DFT results

When Cu2Ag (P4/nmm) is calculated with GGA-PBEsol, the lowest optical phonon at the zone centre (negative if imaginary) is 58.92 cm⁻¹.
We ran GGA-PBEsol on SnAuBa (P6_3/mmc, No. 194) and found that its lowest optical phonon at the zone centre (negative if imaginary) is 38.32 cm⁻¹.
We ran r2SCAN+D3(BJ) on CdK2GeS4 (C2, No. 5) and found that its lowest optical phonon at the zone centre (negative if imaginary) is 61.47 cm⁻¹, its mean electronic relative permittivity is 4.264 and its long-wavelength refractive index (mean over directions) is 2.065.
We ran PET-OMat-S (machine-learned potential) on CaYCo2Ge2 (P-3m1) (remark: doubtful: it relaxed to a cell whose proportions differ from the given one's by over 8%) and found that its lowest optical phonon at the zone centre (negative if imaginary) is 84.45 cm⁻¹.
When Cd3Pd2 (P-3m1, No. 164) is calculated with r²SCAN, the lowest optical phonon at the zone centre (negative if imaginary) is 82.30 cm⁻¹.
When Al3Ga3P4Sb2 (Pmm2, No. 25) is calculated with r²SCAN, the lowest optical phonon at the zone centre (negative if imaginary) is 55.57 cm⁻¹, the mean lattice thermal conductivity at 300 K is 23.23 W/(m K) and the mean lattice thermal conductivity at 300 K with a single isotope of each element is 23.70 W/(m K).
We ran PET-MAD-S 1.6 (machine-learned potential) on Zn2ZrO4 (Imma) and found that its lowest optical phonon at the zone centre (negative if imaginary) is 32.61 cm⁻¹, its mean lattice thermal conductivity at 300 K is 3.850 W/(m K) and its mean lattice thermal conductivity at 300 K with a single isotope of each element is 3.891 W/(m K).
When MoP (P-6m2, No. 187) (+3.6% shear, axes [11-20] and [0001]) is calculated with optB88-vdW, the lowest optical phonon at the zone centre (negative if imaginary) is 353.9 cm⁻¹.